[HSE06 hybrid DFT] interstitially incorporated C close to where the SiO2 film meets the 4H-SiC(1-100) substrate, 3.9 Å into the 4H-SiC from interface 1, bonded to 1 C + 2 Si at charge +2, bonded to 1 C + 3 Si at charge -2 (remark: one site in one model; shallow levels aren't counted): q(EF = E_VBM), 4H-SiC = 2 e, stable charge state at the CBM of 4H-SiC = -2 e
[HSE06 hybrid DFT] an O vacancy near the interface of Al2O3 on 4H-SiC(0001), 2.9 Å into the amorphous Al2O3 from interface 1, the Si face, (0001), of 4H-SiC against Al2O3, at a site bonded to 3 Al (remark: one site in one model; shallow levels aren't counted; includes a wider rearrangement of the stack; a lower structure may be missing): q(EF = E_VBM), 4H-SiC = 2 e, stable charge state at the CBM of 4H-SiC = 0.00 e